First-principles data

compound & symmetry & case & functional & remark & result \\
\hline
Sc2ZnAl3 & P63/mmc & Sn substituting for Zn, 1 in 6 & r2SCAN & - & density of electronic states g(E) within roughly 0.4 eV on either side of the Fermi level 0.612 states/eV per atom \\
monoclinic Ge$_2$Si$_7$Sn$_7$ & P2 & substitutional antimony on the tin site (site 4 of 5), substituted fraction x = 1/14 & PBEsol & - & substitution energy E$_{sub}$ 0.56 eV \\
triclinic AgCu$_3$Ge$_2$S$_6$ & P1 & - & HSE06 & - & computed band gap E$_g$ 1.45 eV \\
Ti3PdAl2 & Cmmm & - & PBEsol & - & Debye temperature derived from elastic moduli 422.8 K \\
orthorhombic AlAsGa$_2$N$_2$ & Imm2 & substitutional magnesium on the aluminum site, substituted fraction x = 1/5 & PBEsol & doubtful: this method may have relaxed the cell to another structure than the given one & density of electronic states g(E) within roughly 0.4 eV on either side of the Fermi level 0.119 states/eV per atom \\
BaNi2Cu3 & Cmcm & neutral Ba vacancy, 24-atom cell & r2SCAN & doubtful: the average over energy may be far from the value at the Fermi level itself, and can even change the other way & density of electronic states g(E) within roughly 0.4 eV on either side of the Fermi level 0.774 states/eV per atom \\
hexagonal C$_2$GaPZr$_4$ & P$\bar{6}$m2 & substitutional zinc on the gallium site, substituted fraction x = 1/4 & MACE-MPA-0 (machine-learned potential) & - & substitution energy E$_{sub}$ 0.73 eV \\
tetragonal Ta$_3$VW$_4$ & P4/mmm & (110) surface, 9.0-Å-thick slab & HSE06 & - & computed band gap E$_g$ 0.00 eV \\
orthorhombic NbNi$_2$Pt$_2$Ta & Pmm2 & - & MS-PBEl & doubtful: it includes the strain energy of another functional's geometry & heat of formation -0.53 eV per atom \\
hexagonal GeO$_8$Sn$_6$ & P6$_3$mc & neutral oxygen vacancy defect (site 4 of 4), 30-atom supercell & HSE06 & - & mean radial displacement of the defect's first coordination shell (positive outward) -0.186 Å; displacement d$_{max}$ of the most displaced host atom 0.186 Å \\
tetragonal CuIn$_2$PSe$_2$ & I$\bar{4}$m2 & (100) surface, 4.1-Å-thick slab & r²SCAN+SOC & - & surface formation energy 0.44 J/m² \\
cubic NiSc & Pm$\bar{3}$m & (110) surface, 13.3-Å-thick slab & HSE06 & - & density of electronic states g(E) within roughly 0.2 eV on either side of the Fermi level 0.577 states/eV per atom \\
tetragonal CdGaZn & P4/nmm & - & PBEsol & - & atomic volume 18.2 Å3/atom \\
monoclinic AgAu$_6$In$_3$ & P2$_1$/m & neutral silver-on-indium antisite defect (next to 7 Au and 1 In), 40-atom supercell & PBEsol & - & density of electronic states g(E) within roughly 0.4 eV on either side of the Fermi level 0.317 states/eV per atom \\
matlockite-type BaFI & - & (100) surface, 9.2-Å-thick slab & PBEsol & - & VBM depth below vacuum 5.22 eV \\
orthorhombic CdMgS$_2$ & Pmmn & (010) surface, 15.9-Å-thick slab & HSE06 & - & mean NN distance 2.608 Å; film thickness measured between the outermost atomic centers 13.48 Å; shortest interatomic distance 2.500 Å \\
cubic Ag$_6$AsO$_8$Sb & P23 & - & vdW-DF3-opt1 & - & density of electronic states g(E) within roughly 0.4 eV on either side of the Fermi level 0.369 states/eV per atom \\
Ca3Mg2Au3 & P63/mcm & neutral Mg-on-Ca antisite, 32-atom cell & AM05 & - & density of electronic states g(E) within roughly 0.4 eV on either side of the Fermi level 0.522 states/eV per atom \\
hexagonal Fe$_3$PW$_2$ & P6$_3$/mmc & (10$\bar{1}$0) surface, 4.1-Å-thick slab & HSE06 & - & magnetization M 1.41 Bohr magnetons per atom \\
tetragonal Hg$_2$Mg$_3$Se$_5$ & I$\bar{4}$m2 & - & PET-OMAD-S (machine-learned potential) & - & heat of formation -0.80 eV per atom \\
BaCaAg2Zn2 & P-3m1 & - & SevenNet-l3i5 (machine-learned potential) & - & heat of formation -0.32 eV per atom \\
tetragonal AlAs$_2$In$_2$N & I$\bar{4}$m2 & (100) surface, 7.9-Å-thick slab & r²SCAN+D3(BJ) & - & surface formation energy 0.85 J/m² \\
tetragonal Ba$_2$LaORuS$_5$ & I4mm & - & SevenNet-l3i5 (machine-learned potential) & not the ground state & heat of formation -1.45 eV per atom \\
rhombohedral AsAu$_3$Mg$_4$ & R$\bar{3}$m & (10$\bar{1}$0) surface, 4.0-Å-thick slab & r2SCAN & - & density of electronic states g(E) within roughly 0.2 eV on either side of the Fermi level 0.255 states/eV per atom \\
tetragonal Ag$_2$GaInTe$_4$ & I$\bar{4}$2m & (100) surface, 12.5-Å-thick slab & r2SCAN & - & E$_{vac}$ − E$_{CBM}$ 4.06 eV \\
monoclinic Nb$_2$PdSe$_2$Te$_4$ & Cm & - & r²SCAN+rVV10 & - & mean separation ⟨d⟩ between selenium and its 3 closest neighbors 2.622 Å; mean separation ⟨d⟩ between tellurium and its 3 closest neighbors 2.784 Å \\
hexagonal PdSbSr & P6$_3$/mmc & (11$\bar{2}$0) surface, 6.7-Å-thick slab & r2SCAN & - & surface formation energy 0.97 J/m² \\
RbMnO4 & Pnma & (001) surface, 3.8 Å film & PBEsol & - & E$_{vac}$ − E$_{CBM}$ 5.14 eV \\
monoclinic RuSi$_2$Sr & P2$_1$/m & (100) surface, 9.0-Å-thick slab & HSE12s & doubtful: it includes the strain energy of another functional's geometry & surface formation energy 1.04 J/m² \\
tetragonal Cd$_2$O$_4$Ti & P4$_3$22 & - & PBEsol & - & atomic volume 13.0 Å3/atom \\
rhombohedral GeSi$_7$ & R$\bar{3}$m & +0.8% in-plane biaxial strain, (0001)-oriented (pseudocubic {111}) & HSE06 & - & density of electronic states g(E) within roughly 0.4 eV on either side of the Fermi level 0.391 states/eV per atom \\
monoclinic AuFePd$_3$ & C2/c & - & EAM (force field) & - & lowest optical-branch frequency at the BZ center (negative for an imaginary mode) 55.47 1/cm \\